First-principles data

crystal & space group & functional & mean density of states in a window of roughly ±0.2 eV centred on E$_{F}$ [states/eV per atom] \\
\hline
GeMo$_{3}$C$_{3}$Sn & P3m1, No. 156 & WC & 0.516 \\